At the ωB97X-D3(BJ) level, the gas-phase reaction Si(CH3)3(NHSi(CH3)3) + HOSiH2OSiH2OH → Si(CH3)3(OSiH2OSiH2OH) + Si(CH3)3(NH2) (second reactant: a molecular model of a pair of neighbouring silanols; surface modeled: silica) shows a H-O Mayer bond order (longer reacting bond in the second reactant) of 0.93.
According to ωB97X-D3(BJ), the gas-phase reaction WCl5 + HOSiH2OSiH2OH → W(OSiH2OSiH2OH)Cl4 + HCl (second reactant: a molecular model of a pair of neighbouring silanols; surface modeled: silica) has a H-O Mayer bond order (longer reacting bond in the second reactant) of 0.93.